In2BiSb (space group P-4m2) by r2SCAN → ω_max(Γ) of the simulation cell 165.8 cm-1, mixing energy relative to InSb and InBi in the F-43m structure 4.906 meV atom⁻¹